First-principles data

[HSE06 on r2SCAN geometries] amorphous 1:3:2 indium-gallium-zinc oxide, O atom (bonded to 2 Ga and 1 Zn; 3.20 Å from the defect) at interstitial H (charge -1; as H on metal; nearest metals Zn at 1.6 Å, Ga at 1.8 Å, Zn at 2.8 Å, Zn at 2.9 Å and Ga at 2.9 Å) (remark: such values missed their lab check; a learned potential made the glass; usually not the lowest form at this charge): ¹⁷O C_Q = 5.61 MHz
[r2SCAN+rVV10//rev-vdW-DF2] the reaction Ta((CH3)3CN)(N(CH3)2)* → Ta(N(CH3)2)* + (CH3)3CN* on Si-terminated TaSi2(10-12) (remark: the same calculation in rev-vdW-DF2 missed its lab check): activation barrier relative to the adsorbed reactant = 1.71 eV
[transition-state theory on optB88-vdW//r2SCAN+rVV10] a-Si₃N₄ surface bearing 4.3 NH₂ groups and 4.3 NH groups per nm², tetraisopropoxohafnium adsorbed on a full inhibitor layer of acetic acid (bound by AcOH + NH2* → C2H3O2* + NH3; 4.3 per nm²), less one molecule per cell,, 1.16 nm² surface unit cell, gas-phase pressure of 10 Pa (remark: not checked against measurements; crowded by its periodic images; one patch of a glass that a learned potential made; the slab has a lower form; with estimated vibrations): log10 of the equilibrium fractional coverage by the intact molecule at 250 °C, ignoring reactions = -3.5
[ωB97M-V//ωB97X-D3(BJ)] the gas-phase dissociative electron attachment e⁻ + Zr(SiMe3)Cl3 → Zr(SiMe3)Cl2⁻ + Cl (remark: not checked against measurements): thermochemical threshold E_th(0 K) = 3.65 eV
[r2SCAN with HSE06 band edges] t-ZrO₂, niobium substitutional on zirconium (NbZr) (remark: this method missed its lab check): most positive stable charge state = 1 e, lowest stable charge state q = -1 e
[ωB97M-V//ωB97X-D3(BJ)] electron-impact cracking of OsOF₃ gas to OsF₃⁺ + O + 2e⁻ (remark: not checked against measurements; unsure, as CCSD(T) disagrees): thermochemical threshold E_th(0 K) = 14.85 eV
[r2SCAN+rVV10] surface-fluorinated monoclinic HfO₂(1̄11) (F coverage: 18.3 atoms/nm²), reaction Hf* + 4 F* + Al(CH3)3(g) → Hf vacancy + HfF3(CH3)(g) + AlF(CH3)2(g) at a top Hf atom (originally bonded to already come out onto the surface, 6.3 Å from its site, and has 6 F), 1.31 nm² supercell with the surface rebuilt (remark: this method missed its lab check on which materials etch; the surface has many rebuilt forms, and lower ones may exist; the surface is metastable, as it has a lower form): ΔE_rxn per atom removed (overall reaction) = 2.96 eV
[PBEsol ΔSCF on r2SCAN+rVV10 geometries] amorphous SiO₂ surface with OH at an areal density of 4.1 nm⁻², surface O atom (bonded to H and Si, and to Ti of the adsorbate; donating an H bond to O; 0.4 Å below the adsorbate-free surface's top heavy atom; one of 2 alike) beside intact adsorbed TiI4, 0.69 nm⁻² coverage (remark: its lab check passed, but had no case like this; one small patch, and a learned potential made the glass; the surface is metastable, as it has a lower form): E_B(O 1s) (adsorbate-free surface E_vac = 0, calibrated to one experimental line) = 538.24 eV, oxygen 1s core-electron binding energy shift (ΔCEBE) from the same level in the substrate = 0.08 eV